Calculated properties

Zn6S2TeSe3 (space group P1, triclinic), +0.75% uniaxial strain along [001] by r2SCAN -> strain energy 0.329 meV per atom, uniaxial normal stress (compression negative) 0.628 GPa
magnesium tungsten phosphide (Mg3WP3) (space group Cmcm, orthorhombic) by PET-MAD-S 1.6 (machine-learned potential) -> frequency of the lowest Γ-point optical mode (negative values denote imaginary frequencies) -66.57 cm^-1
PbSi4C (space group Imm2, orthorhombic), -3.6% uniaxial strain along [010] by LDA -> average DOS within approximately ±0.2 eV of the Fermi level 0.278 states/eV per atom, strain energy 10.19 meV per atom, uniaxial normal stress (compression negative) -4.957 GPa
delta′-dititanium nitride (space group I4_1/amd, tetragonal), +2% biaxial strain in the (001) plane, other dimensions held by r2SCAN -> frequency of the lowest Γ-point optical mode (negative values denote imaginary frequencies) 210.8 cm^-1
ordered ZnS0.4Se0.2Te0.4 (space group Cm, monoclinic), +2% biaxial strain in the (001) plane, other dimensions held by SevenNet-0 (machine-learned potential) (remark: without LO-TO splitting) -> top zone-centre optical mode 246 cm^-1
FeRh2In (space group P4/mmm), at 12 GPa by HSE06 -> magnetic moment 1.28 μ_B/atom
Mg2LuAg (space group F-43m) by MS2 -> formation enthalpy -0.13 eV per atom
WRu3 (space group P63/mmc) by HSE06 (remark: without LO-TO splitting) -> top zone-centre optical mode 255 cm^-1
La3SbAs2 (space group Immm, orthorhombic) by r2SCAN+SOC -> formation enthalpy -1.72 eV per atom
intermetallic ScMo5 (space group Cmmm, orthorhombic) by PET-OMAD-S (machine-learned potential) (remark: without LO-TO splitting) -> top zone-centre optical mode 284 cm^-1
NbTe2 (space group R3m) by LDA (VWN) -> average DOS within approximately ±0.2 eV of the Fermi level 0.975 states/eV per atom, mean magnitude of the group velocity on the Fermi surface 2.469 10⁵ m/s
KHfO3 (space group C2/m) by HSE06 -> computed energy band gap 5.52 eV
intermetallic Ta3Mo (space group Immm, orthorhombic) by PBEsol -> average DOS within approximately ±0.2 eV of the Fermi level 0.928 states/eV per atom, mean magnitude of the group velocity on the Fermi surface 4.812 10⁵ m/s
intermetallic HfRh4Zn2Al (space group P4/mmm, tetragonal) by PBEsol -> formation enthalpy -0.82 eV per atom
Li2InCl3 (space group Immm) by r2SCAN+SOC -> mean atomic volume 22.3 Å³ per atom
sodium scandium manganese chloride (NaScMnCl6) (space group P312, trigonal) by PBEsol -> C44 8.12 GPa, maximum local spin moment 4.425 μ_B, ν (Hill average) 0.301, longitudinal wave speed c_L in a polycrystal 3.694 km s⁻¹, polycrystalline transverse sound velocity 1.972 km s⁻¹, Debye temperature (elastic) 227.0 K
Sc3FeO (space group Pm-3m) by AM05 -> average DOS within approximately ±0.2 eV of the Fermi level 1.213 states/eV per atom, spin polarisation of the electronic states near the Fermi level 16.23 %, maximum local spin moment 2.330 μ_B
tin monoxide (space group Pmn2_1, orthorhombic) by r2SCAN+rVV10 (remark: without LO-TO splitting) -> top zone-centre optical mode 527 cm^-1
intermetallic Ba2Zn3Ag (space group R-3m, rhombohedral) by PBEsol -> C33 53.99 GPa, C44 18.19 GPa, Drude ħω_p (rms average over x, y and z) 4.339 eV, in-plane Drude plasma frequency 4.423 eV, intraband plasma frequency ω_p (E ∥ c) 4.164 eV, directionally averaged resistivity–mean free path product 11.24 10⁻¹⁶ Ω m²
CsIrS2 (space group P63/mmc) by HSE06 -> formation enthalpy -0.81 eV per atom
strontium calcium zinc phosphide (SrCa2Zn2P4) (space group C2/m, monoclinic) by PBEsol -> bulk modulus B 63 GPa
magnesium germanium phosphide (space group P-4m2, tetragonal), -1% uniaxial strain along [100] by HSE06 -> computed energy band gap 0.99 eV [observed: unstrained MgGeP2 (sphalerite, F-43m): band gap = 2.0 eV]
RbTlS5 (space group Cm) by HLE16 -> conduction-band effective mass 1.48 m_e
Ca3GeN3 (space group R-3, rhombohedral) by HLE17 -> directional harmonic mean hole mass ⟨1/m_h*⟩⁻¹ 1.326 m_e